Se in Al45Ga3N48 | HSE (32% exact exchange) | energy over the unstrained binaries: 2 meV per cation
Al36Ga10B2N48:Sn at a strain of −1.5% | HSE (32% exact exchange) | energy over the unstrained binaries: 105 meV per cation